When the second transition state in the aqueous cleavage of the Si-N bond of SiF2-NH in the ring SiF2NH(SiH2NH)3 (a cluster model of silicon nitride) by HF2⁻ (3 further explicit waters, etchant at 1 mol/L, associative path; at this point: 2 H transfers) is calculated with ωB97M-V/SMD//B3LYP-D4, the Si-N Wiberg bond order (bond to the leaving group) is 0.78, the intrinsic atomic orbital charge on the central Si is 1.92 e and the intrinsic atomic orbital charge on the leaving N is -1.19 e.
When the fifth intermediate in the aqueous cleavage of the Si-N bond of Si(NH2)F2-N(SiH3)2 (a cluster model of silicon nitride) by water (helped by NH3) (3 further explicit waters, etchant at 1 mol/L, associative path; at this point: adduct) is calculated with ωB97M-V/SMD//B3LYP-D4, the Si-N Wiberg bond order (bond to the leaving group) is 0.58, the intrinsic atomic orbital charge on the central Si is 1.83 e and the intrinsic atomic orbital charge on the leaving N is -1.32 e.
When the first intermediate in the aqueous cleavage of the Si-N bond of Si(OH)F2-NHSiH3 (a cluster model of silicon nitride) by two HF (3 further explicit waters, etchant at 1 mol/L, its parts already together, associative path; at this point: adduct) is calculated with ωB97M-V/SMD//B3LYP-D4, the Si-N Wiberg bond order (bond to the leaving group) is 0.67, the intrinsic atomic orbital charge on the central Si is 1.98 e and the intrinsic atomic orbital charge on the leaving N is -1.14 e.
When the third transition state in the aqueous cleavage of the Si-N bond of Si(NH2)2(OH)-NH2 (a cluster model of silicon nitride) by HF with H3PO4 (3 further explicit waters, etchant at 1 mol/L, its parts already together, associative path; at this point: H transfer) is calculated with ωB97M-V/SMD//B3LYP-D4, the Si-N Wiberg bond order (bond to the leaving group) is 0.50, the intrinsic atomic orbital charge on the central Si is 1.88 e and the intrinsic atomic orbital charge on the leaving N is -0.78 e.
When the transition state of the first step of aqueous silicon–nitrogen bond cleavage by OH⁻ in the silicon nitride model compound SiF3–NHSi(NH2)3 (3 further explicit waters, etchant at 1 mol/L, associative path; at this point: Si-O forms and H transfer) is calculated with ωB97M-V/SMD//B3LYP-D4, the Si-N Wiberg bond order (bond to the leaving group) is 0.87, the intrinsic atomic orbital charge on the central Si is 2.04 e, the intrinsic atomic orbital charge on the leaving N is -1.21 e and the Si-O Wiberg bond order (forming bond) is 0.10.
When the fifth transition state in the aqueous cleavage of the Si-N bond of Si(NH2)2(OH)-NHSiH3 (a cluster model of silicon nitride) by HF (6 further explicit waters, etchant at 1 mol/L, associative path; at this point: H transfer) is calculated with ωB97M-V/SMD//B3LYP-D4, the Si-N Wiberg bond order (bond to the leaving group) is 0.52, the intrinsic atomic orbital charge on the central Si is 1.80 e and the intrinsic atomic orbital charge on the leaving N is -1.03 e.
When the first transition state in the aqueous cleavage of the Si-N bond of SiH(OH)2-NHSiH3 (a cluster model of silicon nitride) by OH⁻ with N(CH3)4⁺ (3 further explicit waters, etchant at 1 mol/L, its parts already together, associative path; at this point: Si-O forms) is calculated with ωB97M-V/SMD//B3LYP-D4, the Si-N Wiberg bond order (bond to the leaving group) is 0.75, the intrinsic atomic orbital charge on the central Si is 1.60 e, the intrinsic atomic orbital charge on the leaving N is -1.20 e and the Si-O Wiberg bond order (forming bond) is 0.14.
We ran ωB97M-V/SMD//B3LYP-D4 on the fourth transition state in the aqueous cleavage of the Si-N bond of Si(NH2)2(OH)-NHSiH3 (a cluster model of silicon nitride) by H3PO4 (4 further explicit waters, etchant at 1 mol/L, associative path; at this point: H transfer) and found that its Si-N Wiberg bond order (bond to the leaving group) is 0.64, its intrinsic atomic orbital charge on the central Si is 1.75 e and its intrinsic atomic orbital charge on the leaving N is -1.16 e.
We ran ωB97M-V/SMD//B3LYP-D4 on the fourth intermediate in the aqueous cleavage of the Si-N bond of Si(NH2)2(OH)-NHSiH3 (a cluster model of silicon nitride) by H3PO4 (3 further explicit waters, etchant at 1 mol/L, associative path; at this point: adduct) and found that its Si-N Wiberg bond order (bond to the leaving group) is 0.47, its intrinsic atomic orbital charge on the central Si is 1.75 e and its intrinsic atomic orbital charge on the leaving N is -0.94 e.